formula & case & theory & remark & total charge on the outer waters from IAO population analysis [e] \\
\hline
[Ta(C$_6$H$_5$O$_7$)(OH)$_3$]− in water & octahedral, singlet, ligand bound by 1 alcohol O and 2 carboxyl O, protonated at carboxyl O; ligand, in any protonation state: citrate & ωB97M-V/SMD//B3LYP-D4 with 12 explicit outer waters & - & -0.11 \\
[Co(C$_5$H$_5$N)(H$_2$O)$_5$]2+ in water & octahedral, quartet, ligand bound by 1 ring N; ligand, in any protonation state: pyridine & ωB97M-V/SMD//B3LYP-D4 with 12 explicit outer waters & - & 0.50 \\
[Cu(C$_2$H$_2$N$_3$)(H$_2$O)$_5$]+ in water & octahedral, doublet, ligand bound by 1 ring N; ligand, in any protonation state: 1,2,4-triazole & ωB97M-V/SMD//B3LYP-D4 with 12 explicit outer waters & - & 0.26 \\
[Sc(NH$_2$OH)(H$_2$O)$_6$]³⁺ in aqueous solution & capped octahedral, singlet, ligand bound by 1 O on N, protonated at amine N; ligand, in any protonation state: hydroxylamine & ωB97M-V/SMD//B3LYP-D4 with 12 explicit outer waters & a structure keeps a stray imaginary mode & 0.80 \\
[Co(HO$_2$)$_2$(H$_2$O)$_3$] dissolved in water & trigonal bipyramidal, quartet, ligand bound by 2 O, protonated at O ×2; ligand, in any protonation state: peroxide & ωB97M-V/SMD//B3LYP-D4 with 12 explicit outer waters & - & -0.03 \\
aqueous [TiOCl(H2O)4]⁺ & octahedral, singlet & ωB97M-V/SMD//B3LYP-D4 with 12 explicit outer waters & - & 0.55 \\
[Cd(HPO$_4$)(H$_2$O)$_5$] dissolved in water & octahedral, singlet, ligand bound by 1 phosphoryl O, protonated at phosphoryl O; ligand, in any protonation state: phosphate & ωB97M-V/SMD//B3LYP-D4 with 12 explicit outer waters & - & 0.00 \\
[SbCl$_3$(OH)]− in water & seesaw, singlet & ωB97M-V/SMD//B3LYP-D4 with 12 explicit outer waters & - & -0.23 \\
[Ni(C$_3$H$_3$O$_4$)(H$_2$O)$_4$]+ in water & octahedral, triplet, ligand bound by 2 carboxyl O, protonated at carboxyl O; ligand, in any protonation state: malonate & ωB97M-V/SMD//B3LYP-D4 with 12 explicit outer waters & - & 0.43 \\
aqueous [WO2F(OH)2(H2O)]⁻ & octahedral, singlet & ωB97M-V/SMD//B3LYP-D4 with 12 explicit outer waters & - & -0.06 \\
[TiF(OH)$_4$(H$_2$O)]− in water & octahedral, singlet & ωB97M-V/SMD//B3LYP-D4 with 12 explicit outer waters & - & -0.31 \\
[In(C$_2$H$_3$N$_3$)(H$_2$O)$_5$]³⁺ in aqueous solution & octahedral, singlet, ligand bound by 1 ring N, protonated at ring N; ligand, in any protonation state: 1,2,4-triazole & ωB97M-V/SMD//B3LYP-D4 with 12 explicit outer waters & a structure keeps a stray imaginary mode & 0.84 \\
[Ga(C$_6$H$_5$N$_3$)(OH)(H$_2$O)$_4$]2+ in water & octahedral, singlet, ligand bound by 1 ring N, protonated at ring N; ligand, in any protonation state: benzotriazole & ωB97M-V/SMD//B3LYP-D4 with 12 explicit outer waters & - & 0.51 \\
[Si(C$_2$H$_4$NO$_2$)(OH)$_3$] dissolved in water & trigonal bipyramidal, singlet, ligand bound by 1 amine N and 1 carboxyl O; ligand, in any protonation state: glycinate & ωB97M-V/SMD//B3LYP-D4 with 12 explicit outer waters & - & -0.05 \\
[Pb(NH$_2$OH)(H$_2$O)$_5$]2+ in water & pentagonal pyramidal, singlet, ligand bound by 1 O on N, protonated at amine N; ligand, in any protonation state: hydroxylamine & ωB97M-V/SMD//B3LYP-D4 with 12 explicit outer waters & - & 0.34 \\
[Ga(HCO$_3$)(OH)(H$_2$O)$_4$]+ in water & octahedral, singlet, ligand bound by 1 O, protonated at O; ligand, in any protonation state: carbonate & ωB97M-V/SMD//B3LYP-D4 with 12 explicit outer waters & - & 0.40 \\
[WO(C$_4$H$_4$O$_5$)(OH)$_2$] dissolved in water & octahedral, singlet, ligand bound by 1 alcohol O and 2 carboxyl O, protonated at carboxyl O; ligand, in any protonation state: L-malate & ωB97M-V/SMD//B3LYP-D4 with 12 explicit outer waters & - & 0.21 \\
[Ru(C$_2$H$_8$N$_2$)(H$_2$O)$_4$]³⁺ in aqueous solution & octahedral, doublet, ligand bound by 2 amine N; ligand, in any protonation state: ethylenediamine & ωB97M-V/SMD//B3LYP-D4 with 12 explicit outer waters & - & 0.75 \\
aqueous [VCl2(H2O)4] & octahedral, quartet & ωB97M-V/SMD//B3LYP-D4 with 12 explicit outer waters & - & 0.15 \\
[TaOCl(OH)$_4$]²⁻(aq) & octahedral, singlet & ωB97M-V/SMD//B3LYP-D4 with 12 explicit outer waters & - & -0.51 \\
[ZnCl$_4$]²⁻(aq) & tetrahedral, singlet & ωB97M-V/SMD//B3LYP-D4 with 12 explicit outer waters & - & -0.40 \\
[CoCl(H$_2$O)$_5$]2+ in water & octahedral, singlet & ωB97M-V/SMD//B3LYP-D4 with 12 explicit outer waters & - & 0.80 \\
[Ga(C$_6$H$_4$O$_2$)$_2$(H$_2$O)]− in water & trigonal bipyramidal, singlet, ligand bound by 4 phenolic O; ligand, in any protonation state: catecholate & ωB97M-V/SMD//B3LYP-D4 with 12 explicit outer waters & - & -0.20 \\
aqueous [MoOF2(OH)(H2O)2] & octahedral, doublet & ωB97M-V/SMD//B3LYP-D4 with 12 explicit outer waters & - & 0.23 \\